We ran DFT-PBEsol on ordered W0.125Mo0.875 (No. 139) and found that its lowest optical phonon at the zone centre (negative if imaginary) is 136.7 cm⁻¹, its resistivity from phonons at 300 K (in the basal plane) is 5.926 μΩ cm, its resistivity from phonons at 300 K (along c) is 6.371 μΩ cm, its electron-phonon coupling constant λ is 0.405 and its electrons' mean free path at 300 K is 12.07 nm.
We ran DFT-PBEsol on La4P3Sb (Cmmm) (on the lattice of Y4P3Sb) and found that its lowest optical phonon at the zone centre (negative if imaginary) is 71.80 cm⁻¹.